First-principles data

scalar-relativistic r²SCAN run on an isolated pair of neutral Zr and Ba atoms, lowest electronic state found, spin-unrestricted finished: net number of unpaired spins at a separation of 0.35 Å = 0.00, net number of unpaired spins at a separation of 0.4 Å = 0.00, net number of unpaired spins at a separation of 0.45 Å = 2, net number of unpaired spins at a separation of 0.5 Å = 4, net number of unpaired spins at a separation of 0.6 Å = 0.00, net number of unpaired spins at a separation of 0.8 Å = 2
scalar-relativistic PBE0 run on isolated neutral He–Ba diatomic system, lowest electronic state found, spin-unrestricted (remark: unlike r2SCAN's) finished: net number of unpaired spins at a separation of 0.2 Å = 0.00, net number of unpaired spins at a separation of 0.25 Å = 0.00, net number of unpaired spins at a separation of 0.3 Å = 0.00, net number of unpaired spins at a separation of 0.7 Å = 0.00, net number of unpaired spins at a separation of 0.8 Å = 0.00, net number of unpaired spins at a separation of 0.9 Å = 0.00